Simulation summary

VAu5 (P2/m), -0.75% biaxial strain in the (001) plane by r2SCAN meta-GGA => electronic density of states near the Fermi level (within about 0.4 eV) 0.477 states/eV per atom, largest normal-mode wavenumber at the simulation cell's Brillouin-zone center 189.0 cm-1, maximum local spin moment 2.665 Bohr magnetons, strain energy Es 0.749 meV atom⁻¹, half-trace of the in-plane stress tensor (compression negative) -0.833 GPa
K2H2S (C2/c) by HSE06 hybrid DFT => atomic volume 20.9 Å³/atom
SnNiAuIn (P3m1), -0.75% biaxial strain parallel to (11-20) by r2SCAN meta-GGA => atomic volume 19.5 Å³/atom
L12 Pd3Pt by EAM (force field) => atomic volume 14.6 Å³/atom
In5Ge (P2/m) by DFT (PBEsol) => atomic volume 24.5 Å³/atom
ordered HgS0.5Se0.5 (Pmn2_1) by PET-OMat-S (machine-learned potential) => min. optical phonon freq. at Γ (imag. as negative) 20.91 cm-1
ScInAl2N4 (I-4) by r2SCAN meta-GGA => compression modulus 174 GPa
L21 AlPd2Hf by DFT-LDA => electronic density of states near the Fermi level (within about 0.4 eV) 0.551 states/eV per atom
Nb2BaO6 (C2/m) by AM05 => CBM effective mass 1.01 m₀
MnFe2Ru (I4/mmm) by r2SCAN meta-GGA => compression modulus 316 GPa
Na2H2ClF3 (Pm) by DFT (PBEsol) => min. optical phonon freq. at Γ (imag. as negative) 57.81 cm-1
Mo4CaBaO8 (Amm2), +3.6% strain along the [001] axis, no transverse cell relaxation by r²SCAN+SOC => electronic density of states near the Fermi level (within about 0.4 eV) 0.318 states/eV per atom, strain energy Es 16.22 meV atom⁻¹, longitudinal stress in uniaxial tension (+) or compression (−) 11.89 GPa
Y2HfN3 (P-3m1) by HSE06 hybrid DFT => compression modulus 207 GPa
AlZnNi (Imma) by PBEsol+DMFT => theoretical energy gap 0.00 eV
SnCoMn2 (F-43m), -1% biaxial strain parallel to (111) by AM05 => theoretical energy gap 0.00 eV
Cu2LaGeSi (I4mm) by AM05 => heat of formation -0.62 eV/atom
ordered Mg0.5Hg0.5S (R-3m), external pressure of 4 GPa by vdW-DF-C09 => atomic volume 21.9 Å³/atom
ZnHgPb2S4 (P3m1), using the Cd2HgZnS4 cell parameters by HSE06 hybrid DFT (remark: without LO-TO splitting) => top zone-centre optical mode 363 cm-1
SrNaTeI (R3m) by DFT (PBEsol) => compression modulus 19 GPa
Pt3Mo (Pmmn) by DFT (PBEsol) (remark: without LO-TO splitting) => top zone-centre optical mode 202 cm-1
Fe3VSe4 (P-43m) by mBEEF (remark: doubtful) => magnetic moment 1.12 μB/atom
AlYLaMg (F-43m) by HSE06 hybrid DFT => min. optical phonon freq. at Γ (imag. as negative) 141.1 cm-1
L10 CuAu (P4/mmm), uniaxial [001] strain of -2.4% by HSE12 => theoretical energy gap 0.00 eV
Hf3CN2 (I4/mmm) by DFT (PBEsol) => heat of formation -1.64 eV/atom